DFT results

1. KBa2BiO (#123), neutral Vac_Bi center, 40-atom cell, μ_i = μ_i(pure element): DFT-PBEsol formation enthalpy 3.17 eV
2. calcium metagermanate wollastonite (#2), Cu_Ge center (site 2 of 3), on 1 of 6 sublattice sites: DFT (LDA) net μ_spin per cell 3 μ_B, maximum spin magnetic moment on a single atom 0.959 μ_B